With SevenNet-0 (machine-learned potential), we obtain for La2Co4GeSb3 (space group P-4m2, No. 115) an arithmetic mean of the Voigt and Reuss shear moduli of 28.91 GPa, a Young's modulus (Voigt–Reuss–Hill average) of 79.89 GPa, a second-order elastic constant C11 of 151.7 GPa, a second-order elastic constant C12 of 79.07 GPa, a second-order elastic constant C13 of 101.2 GPa and a second-order elastic constant C33 of 149.0 GPa.
With MACE-MPA-0 (machine-learned potential), we obtain for Ge3Si8C (space group P3m1) an arithmetic mean of the Voigt and Reuss shear moduli of 43.14 GPa, a Young's modulus (Voigt–Reuss–Hill average) of 110.1 GPa, a second-order elastic constant C11 of 144.7 GPa, a second-order elastic constant C12 of 53.13 GPa, a second-order elastic constant C13 of 44.27 GPa and a second-order elastic constant C33 of 163.9 GPa.
With PET-OMat-S (machine-learned potential), we obtain for MgZrPdIn (space group F-43m, No. 216) an arithmetic mean of the Voigt and Reuss shear moduli of 28.22 GPa, a Young's modulus (Voigt–Reuss–Hill average) of 76.83 GPa, a second-order elastic constant C11 of 109.2 GPa, a second-order elastic constant C12 of 84.02 GPa, a second-order elastic constant C44 of 48.05 GPa and a VRH Poisson's ratio of 0.361.
With GGA-PBEsol, we obtain for SrIr3Ga2 (space group P6/mmm, No. 191) an arithmetic mean of the Voigt and Reuss shear moduli of 79.19 GPa, a Young's modulus (Voigt–Reuss–Hill average) of 205.4 GPa, a second-order elastic constant C11 of 258.2 GPa, a second-order elastic constant C12 of 94.93 GPa, a second-order elastic constant C13 of 132.2 GPa and a second-order elastic constant C33 of 296.9 GPa.
Calculations on Mn4GaZn (space group Cmmm) with SevenNet-l3i5 (machine-learned potential) yield an arithmetic mean of the Voigt and Reuss shear moduli of 39.82 GPa, a Young's modulus (Voigt–Reuss–Hill average) of 108.8 GPa, a VRH Poisson's ratio of 0.367, an isotropic aggregate VP of 4.820 km/s, a polycrystalline transverse sound velocity of 2.212 km/s and a Debye characteristic temperature from elastic data of 323.5 K.
With EAM (force field), we obtain for Fe7Co (space group I4/mmm) an arithmetic mean of the Voigt and Reuss shear moduli of 78.12 GPa, a Young's modulus (Voigt–Reuss–Hill average) of 204.0 GPa, a second-order elastic constant C11 of 309.6 GPa, a second-order elastic constant C12 of 68.62 GPa, a second-order elastic constant C13 of 147.6 GPa and a second-order elastic constant C33 of 227.6 GPa.
With MACE-MPA-0 (machine-learned potential), we obtain for Nb2V2B3 (space group C2/m, No. 12) an arithmetic mean of the Voigt and Reuss shear moduli of 104.4 GPa, a Young's modulus (Voigt–Reuss–Hill average) of 266.4 GPa, a VRH Poisson's ratio of 0.276, an isotropic aggregate VP of 7.365 km/s, a polycrystalline transverse sound velocity of 4.098 km/s and a Debye characteristic temperature from elastic data of 589.9 K.
Calculations on Pd7In (space group I4/mmm, No. 139) with GFN1-xTB (tight binding) yield an arithmetic mean of the Voigt and Reuss shear moduli of 29.93 GPa, a Young's modulus (Voigt–Reuss–Hill average) of 83.62 GPa, a second-order elastic constant C11 of 158.9 GPa, a second-order elastic constant C12 of 128.7 GPa, a second-order elastic constant C13 of 121.2 GPa and a second-order elastic constant C33 of 157.5 GPa.
With PET-OMAD-S+D3(BJ) (machine-learned potential), we obtain for C54H58Sn2 (space group P-1) an arithmetic mean of the Voigt and Reuss shear moduli of 4.16 GPa, a Young's modulus (Voigt–Reuss–Hill average) of 10.72 GPa and a VRH Poisson's ratio of 0.287.
Calculations on TiMo3 (space group Fm-3m, No. 225) (5 GPa) with SevenNet-0 (machine-learned potential) yield an arithmetic mean of the Voigt and Reuss shear moduli of 32.76 GPa, a Young's modulus (Voigt–Reuss–Hill average) of 94.08 GPa, a second-order elastic constant C11 of 304.6 GPa, a second-order elastic constant C12 of 214.7 GPa, a second-order elastic constant C44 of 26.45 GPa and a VRH Poisson's ratio of 0.436.
Calculations on BaGeAs2O8 (space group C2/m) with r²SCAN yield an arithmetic mean of the Voigt and Reuss shear moduli of 45.98 GPa, a Young's modulus (Voigt–Reuss–Hill average) of 113.0 GPa, a VRH Poisson's ratio of 0.229, an isotropic aggregate VP of 5.213 km/s and a polycrystalline transverse sound velocity of 3.091 km/s.
Calculations on RbLi2BiCl6 (space group R-3, No. 148) with SevenNet-l3i5 (machine-learned potential) yield an arithmetic mean of the Voigt and Reuss shear moduli of 6.43 GPa, a Young's modulus (Voigt–Reuss–Hill average) of 16.70 GPa, a second-order elastic constant C11 of 28.70 GPa, a second-order elastic constant C12 of 10.80 GPa, a second-order elastic constant C13 of 7.58 GPa and a second-order elastic constant C33 of 19.00 GPa.
Calculations on LiVPt2 (space group P4/mmm, No. 123) with MACE-MPA-0 (machine-learned potential) yield an arithmetic mean of the Voigt and Reuss shear moduli of 64.74 GPa, a Young's modulus (Voigt–Reuss–Hill average) of 166.9 GPa, a second-order elastic constant C11 of 263.1 GPa, a second-order elastic constant C12 of 71.99 GPa, a second-order elastic constant C13 of 100.4 GPa and a second-order elastic constant C33 of 148.1 GPa.
Calculations on Lu2NbVO8 (space group I-4m2, No. 119) with MACE-MPA-0 (machine-learned potential) yield an arithmetic mean of the Voigt and Reuss shear moduli of 39.74 GPa, a Young's modulus (Voigt–Reuss–Hill average) of 109.2 GPa, a second-order elastic constant C11 of 247.7 GPa, a second-order elastic constant C12 of 84.64 GPa, a second-order elastic constant C13 of 92.13 GPa and a second-order elastic constant C33 of 274.6 GPa.
Calculations on Ru4Ni5 (space group I4/mmm, No. 139) (cell parameters taken from Ru4Ir5) with SevenNet-l3i5 (machine-learned potential) yield an arithmetic mean of the Voigt and Reuss shear moduli of 37.67 GPa, a Young's modulus (Voigt–Reuss–Hill average) of 99.82 GPa, a second-order elastic constant C11 of 134.2 GPa, a second-order elastic constant C12 of 75.71 GPa, a second-order elastic constant C13 of 73.08 GPa and a second-order elastic constant C33 of 142.9 GPa.
Calculations on Sc3CoGaAl2SnGe (space group Ima2) with PET-OMat-S (machine-learned potential) yield an arithmetic mean of the Voigt and Reuss shear moduli of 58.46 GPa, a Young's modulus (Voigt–Reuss–Hill average) of 144.0 GPa, a VRH Poisson's ratio of 0.232, an isotropic aggregate VP of 5.694 km/s, a polycrystalline transverse sound velocity of 3.365 km/s and a Debye characteristic temperature from elastic data of 422.1 K.
Calculations on MnInAl2 (space group I4/mmm, No. 139) with MACE-MPA-0 (machine-learned potential) yield an arithmetic mean of the Voigt and Reuss shear moduli of 22.07 GPa, a Young's modulus (Voigt–Reuss–Hill average) of 59.63 GPa, a second-order elastic constant C11 of 100.6 GPa, a second-order elastic constant C12 of 73.46 GPa, a second-order elastic constant C13 of 32.34 GPa and a second-order elastic constant C33 of 123.8 GPa.
Calculations on NaLuTe2 (space group R-3m, No. 166) with vdW-DF-C09 yield an arithmetic mean of the Voigt and Reuss shear moduli of 20.33 GPa, a Young's modulus (Voigt–Reuss–Hill average) of 50.19 GPa, a second-order elastic constant C11 of 75.06 GPa, a second-order elastic constant C12 of 18.54 GPa and a second-order elastic constant C13 of 16.68 GPa.
Calculations on Mn4RhPt (space group F-43m, No. 216) with PET-OMat-S (machine-learned potential) (remark: not the ground state) yield an arithmetic mean of the Voigt and Reuss shear moduli of 85.19 GPa, a Young's modulus (Voigt–Reuss–Hill average) of 221.2 GPa, a second-order elastic constant C11 of 277.3 GPa, a second-order elastic constant C12 of 135.7 GPa, a second-order elastic constant C44 of 96.41 GPa and a VRH Poisson's ratio of 0.298.
Calculations on ThFe2Si2 (space group I4/mmm) with PET-OMat-S (machine-learned potential) yield an arithmetic mean of the Voigt and Reuss shear moduli of 92.04 GPa, a Young's modulus (Voigt–Reuss–Hill average) of 229.4 GPa, a second-order elastic constant C11 of 271.8 GPa, a second-order elastic constant C12 of 129.1 GPa, a second-order elastic constant C13 of 89.84 GPa and a second-order elastic constant C33 of 214.2 GPa.
With r2SCAN+rVV10, we obtain for TeOCl4 (space group I4/m) (on the lattice of WOCl4) an arithmetic mean of the Voigt and Reuss shear moduli of 17.48 GPa, a Young's modulus (Voigt–Reuss–Hill average) of 42.93 GPa and a VRH Poisson's ratio of 0.228.
Calculations on ZrSnTe4 (space group Cmc21, No. 36) with PET-OMat-S+D3(BJ) (machine-learned potential) yield an arithmetic mean of the Voigt and Reuss shear moduli of 19.49 GPa, a Young's modulus (Voigt–Reuss–Hill average) of 48.53 GPa and a VRH Poisson's ratio of 0.245.
With r²SCAN, we obtain for atokite (Pd3Sn) an arithmetic mean of the Voigt and Reuss shear moduli of 62.21 GPa, a Young's modulus (Voigt–Reuss–Hill average) of 166.2 GPa, a second-order elastic constant C11 of 231.7 GPa, a second-order elastic constant C12 of 136.5 GPa, a second-order elastic constant C44 of 74.43 GPa and a VRH Poisson's ratio of 0.335.
Calculations on ZrTa3Si2 (space group Fmm2, No. 42) with MACE-MPA-0 (machine-learned potential) yield an arithmetic mean of the Voigt and Reuss shear moduli of 99.70 GPa, a Young's modulus (Voigt–Reuss–Hill average) of 256.8 GPa, a VRH Poisson's ratio of 0.288, an isotropic aggregate VP of 5.443 km/s, a polycrystalline transverse sound velocity of 2.971 km/s and a Debye characteristic temperature from elastic data of 384.3 K.
Calculations on CaCdAs (space group C2/m, No. 12) (cell parameters taken from CaZnAs) with GGA-PBEsol yield an arithmetic mean of the Voigt and Reuss shear moduli of 16.83 GPa, a Young's modulus (Voigt–Reuss–Hill average) of 47.26 GPa, a VRH Poisson's ratio of 0.404, an isotropic aggregate VP of 4.271 km/s and a polycrystalline transverse sound velocity of 1.717 km/s.
With SevenNet-0 (machine-learned potential), we obtain for Cs2TeO4 (space group I4/mmm) (remark: doubtful: it relaxed to a cell whose proportions differ from the given one's by over 8%) an arithmetic mean of the Voigt and Reuss shear moduli of 18.98 GPa, a Young's modulus (Voigt–Reuss–Hill average) of 45.13 GPa, a second-order elastic constant C11 of 105.6 GPa, a second-order elastic constant C12 of 16.83 GPa, a second-order elastic constant C13 of 12.83 GPa and a second-order elastic constant C33 of 13.90 GPa.
Calculations on IrCuMgGa (space group I-4m2, No. 119) with PET-MAD-S 1.6 (machine-learned potential) yield an arithmetic mean of the Voigt and Reuss shear moduli of 49.91 GPa, a Young's modulus (Voigt–Reuss–Hill average) of 134.0 GPa, a second-order elastic constant C11 of 190.9 GPa, a second-order elastic constant C12 of 100.7 GPa, a second-order elastic constant C13 of 132.4 GPa and a second-order elastic constant C33 of 163.0 GPa.
Calculations on Sr2CoPd3Zn4 (space group P-4m2, No. 115) with PET-OMat-S (machine-learned potential) yield an arithmetic mean of the Voigt and Reuss shear moduli of 19.12 GPa, a Young's modulus (Voigt–Reuss–Hill average) of 52.57 GPa, a second-order elastic constant C11 of 98.54 GPa, a second-order elastic constant C12 of 43.76 GPa, a second-order elastic constant C13 of 64.22 GPa and a second-order elastic constant C33 of 92.16 GPa.
With MACE-MPA-0 (machine-learned potential), we obtain for Ti2AlSi2 (space group Immm, No. 71) an arithmetic mean of the Voigt and Reuss shear moduli of 82.70 GPa, a Young's modulus (Voigt–Reuss–Hill average) of 211.5 GPa, a VRH Poisson's ratio of 0.279, an isotropic aggregate VP of 8.197 km/s, a polycrystalline transverse sound velocity of 4.539 km/s and a Debye characteristic temperature from elastic data of 613.2 K.
Calculations on NbMoN2 (space group Pmma, No. 51) with MACE-MPA-0 (machine-learned potential) yield an arithmetic mean of the Voigt and Reuss shear moduli of 160.3 GPa, a Young's modulus (Voigt–Reuss–Hill average) of 421.3 GPa, a VRH Poisson's ratio of 0.314, an isotropic aggregate VP of 8.304 km/s, a polycrystalline transverse sound velocity of 4.325 km/s and a Debye characteristic temperature from elastic data of 657.9 K.
Calculations on Mn4FeAl5 (space group P4/mmm, No. 123) with PET-OMat-S (machine-learned potential) (remark: doubtful: it relaxed to a cell whose proportions differ from the given one's by over 8%) yield an arithmetic mean of the Voigt and Reuss shear moduli of 79.73 GPa, a Young's modulus (Voigt–Reuss–Hill average) of 201.5 GPa, a second-order elastic constant C11 of 281.8 GPa, a second-order elastic constant C12 of 74.38 GPa, a second-order elastic constant C13 of 110.8 GPa and a second-order elastic constant C33 of 157.4 GPa.
With PET-MAD-S 1.6 (machine-learned potential), we obtain for Sc5PTe4 (space group Immm) an arithmetic mean of the Voigt and Reuss shear moduli of 36.88 GPa, a Young's modulus (Voigt–Reuss–Hill average) of 92.98 GPa, a VRH Poisson's ratio of 0.261, an isotropic aggregate VP of 4.648 km/s, a polycrystalline transverse sound velocity of 2.645 km/s and a Debye characteristic temperature from elastic data of 302.9 K.